## tetragonal LuBi2O4Cl in P4/mmm, No. 123
r²SCAN+D4 results
enthalpy of formation: -2.27 eV atom⁻¹

## tetragonal Sc2SnO2 in I4/mmm, No. 139
r2SCAN results
enthalpy of formation: -2.68 eV atom⁻¹

## PrTi6Sb7O24 in P1
r2SCAN results
enthalpy of formation: -2.43 eV atom⁻¹

## Mg16Cr7AsN24 in Pm
r2SCAN results
enthalpy of formation: -0.83 eV atom⁻¹